{"formula": "WMnPd4", "sg": "P4/mmm", "xc": "r²SCAN", "remark": "not the ground state", "density [g/cm³]": 12.26, "mean distance to the nearest neighbour [Å]": 2.713, "lattice constant a [Å]": 2.793, "lattice constant c [Å]": 11.53, "mean distance from the Mn site to its 12 nearest neighbours [Å]": 2.719}
{"formula": "Ti₂Mo₂C₃", "sg": "R3m, no. 160", "xc": "PBEsol", "density [g/cm³]": 6.924, "mean distance to the nearest neighbour [Å]": 2.099, "lattice constant a [Å]": 3.039, "lattice constant c [Å]": 29.11, "mean distance from the Mo site to its first shell of neighbours [Å]": 2.128}
{"formula": "Hf₂TaSi₂Ge", "sg": "Cmmm, no. 65", "xc": "r²SCAN", "density [g/cm³]": 10.77, "mean distance to the nearest neighbour [Å]": 2.653, "lattice constant a [Å]": 3.779, "lattice constant b [Å]": 4.790, "lattice constant c [Å]": 11.36, "mean distance from the Ta site to its 12 nearest neighbours [Å]": 2.887}
{"formula": "V₅Ru₄Pt", "sg": "P4/mmm, no. 123", "xc": "r²SCAN", "density [g/cm³]": 10.27, "mean distance to the nearest neighbour [Å]": 2.597, "lattice constant a [Å]": 3.047, "lattice constant c [Å]": 14.88, "mean distance from the Pt site to its 14 nearest neighbours [Å]": 2.828}
{"formula": "Sn2TiSe6", "sg": "P-31m", "xc": "r²SCAN+rVV10", "density [g/cm³]": 5.530, "mean distance to the nearest neighbour [Å]": 2.625, "lattice constant a [Å]": 6.543, "lattice constant c [Å]": 6.149, "mean distance from the Sn site to its 6 nearest neighbours [Å]": 2.706}
{"formula": "Zr₃Ti₃Sn₂Pb", "sg": "P6̄2m, no. 189", "xc": "r²SCAN", "density [g/cm³]": 7.536, "mean distance to the nearest neighbour [Å]": 2.851, "lattice constant a [Å]": 7.533, "lattice constant c [Å]": 3.864, "mean distance from the Pb site to its 9 nearest neighbours [Å]": 2.859}
{"formula": "Sr₂SnPbO₆", "sg": "C2/m, no. 12", "xc": "r²SCAN", "density [g/cm³]": 7.027, "mean distance to the nearest neighbour [Å]": 2.161, "lattice constant a [Å]": 10.08, "lattice constant b [Å]": 5.829, "lattice constant c [Å]": 5.891, "β of the conventional cell [°]": 125.4}
{"formula": "BaZn7O8", "sg": "P3m1", "xc": "r²SCAN", "density [g/cm³]": 5.715, "mean distance to the nearest neighbour [Å]": 1.997, "lattice constant a [Å]": 6.686, "lattice constant c [Å]": 5.426, "mean distance from the Ba site to its 3 nearest neighbours [Å]": 2.393}
{"formula": "TaPt₃", "sg": "I4/mmm, no. 139", "xc": "PBEsol", "density [g/cm³]": 20.64, "mean distance to the nearest neighbour [Å]": 2.745, "lattice constant a [Å]": 3.907, "lattice constant c [Å]": 16.16, "mean distance from the Pt site to its 12 nearest neighbours [Å]": 2.795}
{"formula": "Li₂C₂N₂SeS", "sg": "Pm, no. 6", "xc": "PBEsol", "density [g/cm³]": 1.692, "mean distance to the nearest neighbour [Å]": 1.497, "lattice constant a [Å]": 5.983, "lattice constant b [Å]": 4.293, "lattice constant c [Å]": 7.357, "β of the conventional cell [°]": 113.2}
{"formula": "MgScSi6", "sg": "P4/mmm", "xc": "r²SCAN", "density [g/cm³]": 3.175, "mean distance to the nearest neighbour [Å]": 2.734, "lattice constant a [Å]": 5.609, "lattice constant c [Å]": 3.952, "mean distance from the Si site to its 12 nearest neighbours [Å]": 2.802}
{"formula": "Zr₃InN", "sg": "Pm3̄m, no. 221", "xc": "r²SCAN", "density [g/cm³]": 7.287, "mean distance to the nearest neighbour [Å]": 2.442, "lattice constant a [Å]": 4.510, "mean distance from the Zr site to its 2 nearest neighbours [Å]": 2.255}
{"formula": "In2Ga2B4AsP7", "sg": "P1", "case": "P1 order with 17% unlike pairs", "xc": "HSE06", "density [g/cm³]": 4.362, "mean distance to the nearest neighbour [Å]": 2.102, "lattice constant a [Å]": 6.171, "lattice constant b [Å]": 7.125, "lattice constant c [Å]": 7.358}
{"formula": "SeOCl₂", "sg": "Pca2₁, no. 29", "xc": "HSE06+D3", "density [g/cm³]": 2.654, "mean distance to the nearest neighbour [Å]": 1.901, "lattice constant a [Å]": 7.134, "lattice constant b [Å]": 9.120, "lattice constant c [Å]": 6.381, "mean distance from the Cl site to its first shell of neighbours [Å]": 2.193}
{"formula": "carbon dioxide phase III", "experiment": "CO2 (dry ice, Pa-3): density 1.563 g/cm³", "xc": "HSE06+D3", "density [g/cm³]": 1.606, "mean distance to the nearest neighbour [Å]": 1.162, "lattice constant c [Å]": 6.560, "mean distance from the O site to its first shell of neighbours [Å]": 1.162}
{"formula": "TiZrBi", "sg": "P4/nmm, no. 129", "xc": "PBEsol", "density [g/cm³]": 8.828, "mean distance to the nearest neighbour [Å]": 2.868, "lattice constant a [Å]": 4.172, "lattice constant c [Å]": 7.522, "mean distance from the Ti site to its 5 nearest neighbours [Å]": 2.928}